DFT results

crystal; symmetry; system; functional; remark; result
Ge2 O1 P1 Sb1; Cm, No. 8; -; PBEsol; -; "unit cell dimension a 6.311 angstrom; b 11.08 angstrom; lattice constant c 12.46 angstrom; ρ_calc 4.788 g/cm³; average distance from each atom to its closest neighbor 2.102 angstrom; cell angle beta (conventional cell) 90.75 degrees"
GeBi2S2Te2; -; sheet, +1.6% uniaxial strain in its plane, at right angles to a shortest lattice vector; WC; doubtful; VBM depth below vacuum 5.46 eV
Ag1 Ir1; P-6m2, No. 187; on the lattice of CoAg; PBE; -; "D(E) averaged from about 0.2 eV below to about 0.2 eV above EF 1.205 states/eV per atom; Fermi velocity averaged over the Fermi surface 3.176 10⁵ m/s"
PtGa; P4/mmm; -; PBE; -; D(E) averaged from about 0.4 eV below to about 0.4 eV above EF 0.341 states/eV per atom
BaSrTi2O6; Fm-3m; -; LDA; -; volume 11.8 A^3/atom
Ru7Si4; P-6m2; -; WC; -; D(E) averaged from about 0.4 eV below to about 0.4 eV above EF 0.984 states/eV per atom
rock-salt NbC; Fm-3m; -; r2SCAN; -; "D(E) averaged from about 0.2 eV below to about 0.2 eV above EF 0.351 states/eV per atom; Fermi velocity averaged over the Fermi surface 8.440 10⁵ m/s"
C14 SrMg2; P63/mmc, No. 194; -; PBE; -; D(E) averaged from about 0.4 eV below to about 0.4 eV above EF 0.740 states/eV per atom
silica; I41/amd, No. 141; -; PBE; doubtful: it includes the strain energy of another functional's geometry; energy difference ΔE with respect to the C2221 phase 231.8 meV atom⁻¹
HfTi3O8; C2/m; +3% uniaxial strain along [010], other dimensions held; PBEsol; -; "average distance from each atom to its closest neighbor 1.986 angstrom; smallest first-neighbour distance of hafnium 2.068 angstrom; longest Hf bond length in the first coordination shell 2.083 angstrom"
TiSiO4; Cmmm; -; PBEsol; without LO-TO splitting; highest phonon wavenumber at q = 0 (without LO–TO splitting) 849 cm-1
Al3 As4 In3 P2; Cm, No. 8; +1.6% biaxial strain in the (010) plane; PBEsol+D3; -; effective mass of electrons 0.07 mₑ
Ga2 In1 Sb3; I-4m2, No. 119; -; LDA; without LO-TO splitting; highest phonon wavenumber at q = 0 (without LO–TO splitting) 215 cm-1
La1 O6 Sc2 Y1; P-3m1, No. 164; +5.4% shear strain between [11-20] and [0001]; MACE-MPA-0+D3(BJ) (machine-learned potential); -; "strain energy Es 10.36 meV atom⁻¹; shearing stress (τ) 4.301 GPa"
HfNF; F-43m; -; HSE06; -; theoretical VBM–CBM gap 5.40 eV
Al1 Bi2 O6 Sc1; P-6m2, No. 187; -; MACE-MPA-0+D3(BJ) (machine-learned potential); without LO-TO splitting; highest phonon wavenumber at q = 0 (without LO–TO splitting) 713 cm-1